Simulation summary

A Cu-on-Mg substitution (Cu_Mg) in BaCaMg (No. 107) (site fraction 1/9) was studied in AM05, where its near-Fermi-level density of states (DOS, window half-width ≈ 0.4 eV) equals 1.102 states/eV per atom. A Pb-on-Ti substitution (Pb_Ti) (3-fold site) in ε-TiO (site fraction 1/18) was studied in GFN1-xTB (tight binding), where its near-Fermi-level density of states (DOS, window half-width ≈ 0.4 eV) equals 1.562 states/eV per atom. MgIn2Bi (No. 123) was studied in GAM (remark: doubtful), where its near-Fermi-level density of states (DOS, window half-width ≈ 0.4 eV) equals 0.516 states/eV per atom. Within HSE06, As substituting for Ti in 1T-TiSe2 (P-3m1) (1 in 9) is found to have a near-Fermi-level density of states (DOS, window half-width ≈ 0.4 eV) of 0.206 states/eV per atom. The neutral Ga vacancy (V_Ga) in Y2GaSnGe (No. 11) (supercell of 30 atoms) was studied in r2SCAN, where its near-Fermi-level density of states (DOS, window half-width ≈ 0.4 eV) equals 0.479 states/eV per atom. The neutral Hf self-interstitial (Hf_i) in Hf3ZrSe3Te5 (No. 156) (supercell of 48 atoms) was studied in r2SCAN, where its near-Fermi-level density of states (DOS, window half-width ≈ 0.4 eV) equals 0.284 states/eV per atom. Within r2SCAN+rVV10, S substituting for O in Ba2TiMoO6 (I4/mmm) (1 in 18) is found to have a near-Fermi-level density of states (DOS, window half-width ≈ 0.4 eV) of 0.359 states/eV per atom. Sc2Ni3Si (No. 194) was studied in SOGGA, where its near-Fermi-level density of states (DOS, window half-width ≈ 0.4 eV) equals 0.620 states/eV per atom.